DFT results

1. Y$_3$NiIn$_2$Ga$_3$ intermetallic (P$\bar{6}$2m): r2SCAN+rVV10 density of states within about 0.2 eV of the Fermi level 0.358 states/eV per atom
2. HfNb$_2$Se$_6$ (hafnium niobium selenide), Ta$_{\mathrm{Nb}}$ in a sheet, 1 in 6: DFT (PBEsol) (remark: doubtful: the cells may differ in a second way, such as a distortion that only some of them made, so their differences needn't come from the stated change) work function 5.26 eV